Simulation summary

compound; space group; theory; K0 [GPa]
monoclinic PdP2; C2/c; PET-OMAD-S (machine-learned potential); 119
tetragonal Sc3Ni2Zn; P4/mmm; PBEsol; 106